{"compound": "strontium cadmium silicide SrCdSi", "space_group": "P6_3/mmc", "system": "in the unit cell of SrAgSi", "method": "PBEsol", "theoretical band gap Eg [eV]": 0.00}